DFT results

| Formula | System | Functional | Remark | E_b (positive if bound) vs. interstitial H 4.1 Å into amorphous SiO2, E_F at the valence band maximum of amorphous InGaZnO4 [eV] | Binding energy relative to interstitial H 4.1 Å into amorphous SiO2, bound positive, midgap Fermi level of amorphous InGaZnO4 [eV] | H dissociation energy to interstitial H 4.1 Å into a-SiO2, E_F at the CBM of a-InGaZnO4 [eV] |
|---|---|---|---|---|---|---|
| an O vacancy with added H near the interface of amorphous SiO2 on amorphous InGaZnO4 | 1.6 Å into the amorphous SiO2 from interface 1 | r2SCAN | one site in one model; the passivant doesn't stay bonded at the defect; an unsure charge correction; not checked against measurements | 0.11 | 0.11 | 0.11 |